Simulation summary

lanthanum palladium boride La$_3$Pd$_{13}$B$_2$ in P6/mmm / r2SCAN / bulk modulus: 139 GPa
Pd8GaGe2 in C2/m / r2SCAN / bulk modulus: 160 GPa
intermetallic Ba$_2$MgAg$_2$ in C2/m / r2SCAN / bulk modulus: 24 GPa
Sc$_4$P$_2$SeS in I-4m2 / r2SCAN / bulk modulus: 98 GPa
Ba2ZnBiSb in Cmc21 / r2SCAN+rVV10 / bulk modulus: 32 GPa
scandium nickel aluminum germanide Sc$_2$NiAl$_4$Ge$_2$ in I4/mmm / r2SCAN / bulk modulus: 104 GPa
RuIrF6 in P312 / r2SCAN / bulk modulus: 114 GPa
Ba$_2$ZrOSe$_3$ in Immm / r2SCAN+rVV10 / bulk modulus: 67 GPa